Calculated properties

Task: estimate the r2SCAN result for cubic ScRu2Ge [Fm-3m].
Answer: density ρ 9.07 g/cc, decomposition energy (negative if stable) 81 meV atom⁻¹, E_coh per atom 5.68 eV per atom and density of states at the Fermi level 0.87 per eV per atom